DFT results

TaCrMo₄C₄ (#10) by PBEsol+DMFT → computed band gap 0.00 eV
MgIrAgIn (F-43m), (110) surface, 4.6 Å film by PET-OMAD-S (machine-learned potential) → E_surf 1.03 J m⁻²